Within SevenNet-0 (machine-learned potential), ordered Sn0.375Si0.625 [I-42m] is found to have a volume of 25.3 Å³ per atom.
CrB-type NbB [Cmcm] (+1.6% biaxial strain in the (001) plane) was studied in optB88-vdW, where its lowest optical phonon at the zone centre (negative if imaginary) equals 199.9 cm⁻¹.
MgCdPt2In2 [P-4m2] (biaxially strained by -1% in the (001) plane) was studied in r2SCAN meta-GGA, where its strain normal to the (001) plane equals 1.252 %.
Within r2SCAN meta-GGA, MgRh2NiC [P4/mmm] (remark: without LO-TO splitting) is found to have a highest zone-center phonon of 531 cm⁻¹.
AgTlS [Pnma] was studied in GGA-PBEsol (remark: without LO-TO splitting), where its highest zone-center phonon equals 277 cm⁻¹.
WZrGe2 [P-6m2] was studied in PET-OMAD-S (machine-learned potential) (remark: doubtful: it relaxed to a cell whose proportions differ from the given one's by over 8%), where its shear modulus (Hill average) equals 45.03 GPa, its Young's modulus (Hill average) equals 121.6 GPa, its elastic constant C11 equals 145.5 GPa, its elastic constant C12 equals 109.9 GPa, its elastic constant C13 equals 151.0 GPa and its elastic constant C33 equals 248.2 GPa.
Within LAK, BeHg2TeSe2 [Cmc2_1] is found to have a calculated band gap of 0.92 eV.
CaYPt2 [P4/mmm] was studied in BLYP, where its density of states within about 0.2 eV of the Fermi level equals 0.432 states/eV per atom and its mean Fermi velocity equals 6.800 10⁵ m/s.
Within GGA-PBEsol, Cu3N [Pm-3m] (+3% uniaxial strain along [111], other dimensions held) (remark: doubtful: the gap is so narrow that the bands may be crossed or inverted) is found to have a calculated band gap of 0.12 eV. Experimentally, unstrained Cu3N (Pm-3m) has a band gap of 1.75 eV.
Within r2SCAN+D3(BJ)-ATM, K2TiCl2I4 [C2/m] is found to have a volume of 34.5 Å³ per atom.
Ru2Ir3Ag [P4/mmm] was studied in HSE06 hybrid DFT, where its volume equals 14.3 Å³ per atom.
Within HISS, In2GaAlAs4 [Pm] is found to have a calculated band gap of 1.25 eV.
Mg2AsN3 [Cmc21] was studied in PBEsol+D3(BJ), where its volume equals 11.8 Å³ per atom.
Within optB88-vdW, CaInSiH [P3m1] (keeping the CaInGeH lattice) (remark: without LO-TO splitting) is found to have a highest zone-center phonon of 1079 cm⁻¹.
Within GGA-PBEsol, LaYTl2Te3S [Pm] is found to have a formation energy of -1.15 eV per atom.
Within DFT-LDA, In3Sn [Pm-3m] (remark: doubtful) is found to have a density of states within about 0.2 eV of the Fermi level of 0.412 states/eV per atom and a mean Fermi velocity of 11.52 10⁵ m/s.
Ba2LaNbO6 [C2/m] was studied in SG4, where its mean electronic relative permittivity equals 4.914 and its long-wavelength refractive index (mean over directions) equals 2.217.
BaAg3Si [R3m] was studied in PET-MAD-S 1.6 (machine-learned potential), where its formation energy equals -0.18 eV per atom.
Within r2SCAN+D3(BJ), ScNbSi [P4/nmm] is found to have a density of states within about 0.4 eV of the Fermi level of 0.723 states/eV per atom.
inverse perovskite Ti3InN ((001) plane strained biaxially by +2%, remaining dimensions unchanged) was studied in DFT-LDA (remark: without LO-TO splitting), where its highest zone-center phonon equals 601 cm⁻¹.
Bi2TeO6 [Ccce] was studied in r2SCAN+D3(BJ)-ATM, where its mean electronic relative permittivity equals 5.465 and its long-wavelength refractive index (mean over directions) equals 2.338.
Within r2SCAN meta-GGA, CaPd2P2 [P4/mmm] is found to have a calculated band gap of 0.00 eV. Measurements on CaPd2P2 (ThCr2Si2 type, I4/mmm) find a band gap of 0 eV (a metal, no gap).
Within r2SCAN meta-GGA, La2OTe2 [Ibam] is found to have a formation energy of -2.55 eV per atom.
NbPt3 [Pm-3m] (keeping the NbCo3 lattice) was studied in GGA-PBEsol, where its lowest optical phonon at the zone centre (negative if imaginary) equals 207.0 cm⁻¹.